Simulation summary

| formula | symmetry | case | method | remark | result |
|---|---|---|---|---|---|
| cubic Nb | Im-3m | substitutional Y on the Nb site at the 1/2⟨111⟩ edge dislocation, Burgers vector 1/2⟨111⟩, line along ⟨112⟩, glide plane (110), one defect per 8.0 Å of line | PBEsol | - | shortest interatomic distance to Y at the core 2.95 Å; q_Löwdin(Y) at the dislocation core -0.14 e; distance of the lowest-energy site from the dislocation core centre 1.8 Å; excess Voronoi volume of its most stable site in the clean dislocation core 12.2 % |
| amorphous Ga-Zn-O with Ga:Zn = 2:1 | - | O atom (bonded to 2 Ga and 1 Zn; 3.09 Å from the defect) at an O vacancy holding one H (charge +1; as H on metal; the missing O was bonded to 2 Ga and 1 Zn; nearest metals Ga at 1.7 Å, Zn at 2.0 Å, Ga at 2.5 Å, Zn at 2.9 Å and Ga at 3.1 Å) | r2SCAN | not checked against measurements; a learned potential made the glass; includes a lasting rearrangement of the glass; without the cell's charged background, about 0.2 eV higher per unit of positive charge; with the core hole its sign may differ | O 1s binding energy shift without final-state effects, relative to the O average in the defect-free film 0.34 eV; O 1s BE shift (initial state only, same atom, defective minus pristine) 0.40 eV |
| alpha-quartz SiO₂ | - | (Ga_Si–P_Si) defect complex, in its lowest form at each charge | DD-r2SCAN | the supercell may bias an open shell's anisotropy; not checked against measurements | biaxial strain coefficient of the formation energy ((001) plane, tensile strain positive) in charge state +1, Fermi energy at the valence-band maximum 6 meV/%; rate of change of the formation energy with uniaxial-stress tensile strain along [100], q = +1, Fermi energy at the valence band edge, lowest value over orientations -24 meV/%; max ∂E_form/∂ε for [100] uniaxial stress, tension positive, maximum taken over orientations, charge state q = +1, ε_F = VBM 31 meV/% |
| transition structure for gas-phase silyl-group transfer between WO₂Cl₂ and SiH₂Cl₂ to form WO₂(SiHCl₂)Cl and HCl | - | singlet path | ωB97X-D3(BJ) | - | length of the forming H–Cl bond 1.42 Å; Mayer bond order of the forming H-Cl bond 0.59 |